Calculated properties

crystal & space group & theory & remark & total magnetic moment per atom [μB per atom] \\
\hline
GeSiS & P-1 & r2SCAN+rVV10 & - & 0.0 \\
WRe6C3N & P6_3mc & r²SCAN & - & 0.0 \\
K3Ag3As2 & R-3m & r2SCAN+rVV10 & - & 0.0 \\
Hg2SeS4 & C2 & r²SCAN & - & 0.0 \\
CuMgGe3N5 & P2_1/c & r²SCAN & - & 0.0 \\
PtO2(NO2)(NO3) & P312 & r2SCAN+rVV10 & - & 0.0 \\
BiCdTe & R-3m & optB86b-vdW & - & 0.0 \\
SnIr2O7 & Cmc2_1 & r2SCAN+rVV10 & - & 0.0 \\
BaCa2O3 & C2/m & r²SCAN & - & 0.0 \\
Y2VTe5 & C2 & r2SCAN+rVV10 & the magnetic order is undecided & 0.4 \\
Sc(AsF6)F2 & P2_1/c & r2SCAN+rVV10 & - & 0.0 \\
Mg3NiFe2Sc2Mo4O16 & P2/m & r2SCAN+U & - & 0.3 \\
Cr2SiOSe4 & R3m & r2SCAN+rVV10 & - & 0.1 \\
GaSi3N5 & C2/m & r²SCAN & - & 0.0 \\
La2Mg2Te5 & P4_2/nmc & r2SCAN+rVV10 & - & 0.0 \\
Sn5C & Pc & r²SCAN & - & 0.0 \\